Simulation summary

formula & symmetry & case & method & remark & result & experiment \\
\hline
Pb4SiGe & P4/mmm & (101) surface, 12.4 Å film & PBE & - & electronic DOS in a window of about ±0.2 eV centered on the Fermi energy 0.524 states/eV per atom & - \\
Al2Hf5N2Zr & Cm, #8 & - & PBEsol & - & electronic DOS in a window of about ±0.4 eV centered on the Fermi energy 0.505 states/eV per atom & - \\
AlI2Pd5 & I4/mmm, #139 & 2D sheet, 2-layer stack & vdW-DF-cx & - & electronic DOS in a window of about ±0.2 eV centered on the Fermi energy 0.441 states/eV per atom & - \\
CdPbS2(10-10) surface & R-3m, #166 & film thickness 6.9 Å & SCAN & - & conduction band minimum below the vacuum level 4.30 eV & - \\
Al2MnNi(1 1 0) surface & P4/mmm, #123 & film thickness 5.9 Å & rev-vdW-DF2 & - & electronic DOS in a window of about ±0.2 eV centered on the Fermi energy 0.713 states/eV per atom; spin polarization near the Fermi level -17.46 %; maximum spin magnetic moment on a single atom 2.449 μ_B & - \\
Al4CuIr & I422, #97 & V_Cu^{×} defect, 24-atom simulation cell & PBEsol & - & electronic DOS in a window of about ±0.4 eV centered on the Fermi energy 0.419 states/eV per atom & - \\
BrH3Li4O3 & P2_1/m, #11 & - & PBE & - & a 5.458 angstrom; unit-cell parameter b 7.628 angstrom; lattice constant c 6.556 angstrom; volumetric mass density 1.935 g/cm3; ⟨d_NN⟩ 1.475 angstrom; angle β between the conventional lattice vectors a and c 93.93 degrees & BrH3Li4O3 (phase not stated): density 1.85 g/cm³ (solid close to the peritectic temperature of 289 C) \\
CdTe2Zn & P1, #1 & - & HSE06@PBE & - & computed largest E_g near the Fermi energy 1.623 eV; computed energy of the lowest unoccupied state relative to the highest occupied state 1.623 eV & - \\
BiNi3Sn3(0 1 0) surface & Cm, #8 & film thickness 10.2 Å & r²SCAN & - & electronic DOS in a window of about ±0.2 eV centered on the Fermi energy 0.552 states/eV per atom & - \\
CdSnSb2 & R3m & (11-20) surface, 9.3 Å film & PBEsol & - & E_surf 0.40 J/m^2 & - \\
Al2BGaInP5 & R3m, #160 & - & r2SCAN+rVV10 & doubtful: it includes the strain energy of another functional's geometry & formation energy per atom -0.35 eV atom⁻¹ & - \\
N2NbTa & - & (10-10)-oriented film, thickness ≈ 10 Å, P substituted for the outermost N & PW91 & - & electronic DOS in a window of about ±0.2 eV centered on the Fermi energy 0.467 states/eV per atom & - \\